At the r²SCAN level, SnIrLa4 in No. 11 shows a mean Bader charge (La) of 1.05 e, a mean Bader charge (Ir) of -2.30 e and a mean Bader charge (Sn) of -1.89 e.
According to r²SCAN, GaIrRuSc in No. 216 has a mean Bader charge (Sc) of 1.56 e, a mean Bader charge (Ru) of -0.68 e, a mean Bader charge (Ir) of -1.37 e and a mean Bader charge (Ga) of 0.49 e.
At the r²SCAN level, Cu2GeTeS2 in Imm2 shows a mean Bader charge (Cu) of 0.48 e, a mean Bader charge (Ge) of 0.90 e, a mean Bader charge (Te) of -0.23 e and a mean Bader charge (S) of -0.81 e.
According to r²SCAN, Ca8PdGa2 in C2/m has a mean Bader charge (Ca) of 1.17 e, a mean Bader charge (Pd) of -3.37 e and a mean Bader charge (Ga) of -2.98 e.